Calculated properties

Formula	System	Functional	Remark	Result
clean p(2×2)-reconstructed Ge(100) surface with asymmetric dimers	SiH4 adsorbed, 1.28 nm² cell	optB88-vdW//r²SCAN+rVV10	not checked against measurements	molecular adsorption energy (negative if bound) -0.33 eV
amorphous InGaZnO4	O atom (bonded to 1 In, 2 Ga and 1 Zn; to 1 In and 2 Ga without the defect; 2.91 Å from the defect) at interstitial H (charge -1; as H on metal; nearest metals Zn at 1.7 Å, In at 1.9 Å, Zn at 2.7 Å, In at 2.9 Å and Ga at 3.3 Å)	LAK on r²SCAN geometries	such values missed their lab check; a learned potential made the glass; usually not the lowest form at this charge; includes a lasting rearrangement of the glass	oxygen-17 quadrupolar coupling C_Q 3.87 MHz
Ru(0001), with a quarter layer of O in hcp hollows (2×2)	reaction aniline → NHPh* + H* (by N-H scission, on the surface's metal atoms), 1.01 nm² cell, gas at 10 Pa	transition-state theory on optB88-vdW//r²SCAN+rVV10	r2SCAN+rVV10 missed its lab check on sticking probabilities; assumes that the H is carried off; with estimated vibrations	log10 of the net rate per site in s⁻¹ at 150 °C, ignoring competing reactions -3.4; log10 of the net rate per site in s⁻¹ at 250 °C, ignoring competing reactions -0.3; log10 of the net rate per site in s⁻¹ at 350 °C, ignoring competing reactions 0.5; log10 of the net rate per site in s⁻¹ at 450 °C, ignoring competing reactions 0.3
amorphous Y2O3 on amorphous SiO2	O atom (bonded to 2 Si at 1.63 to 1.71 Å and 1 Y at 2.41 Å; 1.2 Å into the amorphous SiO2 from the interface) in a stack	PBEsol ΔSCF on HSE06 geometries	atoms' shifts narrowly missed their lab check; one small model of the interface; includes this model's interface dipole	oxygen 1s binding energy minus its average over the interior of the amorphous Y2O3 layer 2.82 eV; initial-state contribution to the O 1s core-level shift relative to the mean line inside the amorphous Y2O3 1.49 eV; core-hole screening contribution to the O 1s shift with respect to the average line in the interior of the amorphous Y2O3 1.33 eV
amorphous SiO2 with 4.1 OH/nm²	inhibitor layer of benzotriazole (bound by benzotriazole + OH* → C6H4N3* + H2O), 1.45 nm² cell	rev-vdW-DF2//r²SCAN+rVV10	r2SCAN+rVV10 missed its lab check on layers' densities and losses; one patch of a glass that a learned potential made; the slab has a lower form	reaction energy per added molecule from 0 to 0.7 per nm² 0.11 eV; reaction energy per added molecule from 0.7 to 1.4 per nm² 0.17 eV
H-covered 4H-SiC(0001)	reaction SiH3(g) + H* → SiH4(g) (abstraction by a radical) at a surface Si atom, 0.98 nm² cell	r²SCAN+rVV10	this method missed its lab check on barriers; a barrierless path may exist	transition-state energy relative to the adsorbed state 0.17 eV; ETS relative to separated reactants 0.03 eV; reverse activation barrier measured from the adsorbed final state 0.22 eV; energetic span of the reaction path, desorption included (largest rise from any state to a later one) 0.17 eV
gaseous SiH2(nBu)	name: butyldihydridosilicon	ωB97M-V without VV10//ωB97X-D3(BJ)	not checked against measurements	rotationally averaged electronic polarisability in the static limit 12.5 Å³
clean Co(0001)	reaction Hf(NMe2)4 → C8H23HfN4* + H* (by C-H scission; Hf(NMe2)4 = tetrakis(dimethylamido)hafnium) at a full inhibitor layer of acetic acid (bound by AcOH → C2H3O2* + ½ H2; 6.8 per nm²), less one molecule per cell,, 1.47 nm² cell, gas at 10 Pa	transition-state theory on optB88-vdW//r²SCAN+rVV10	not checked against measurements; an unconfirmed saddle; with estimated vibrations	Arrhenius activation energy referenced to the adsorbed state at 250 °C 1.49 eV; log10 of the rate constant from the adsorbed state in s⁻¹ at 250 °C -4.5; base-10 logarithm of the reactive sticking coefficient, 250 °C -15.1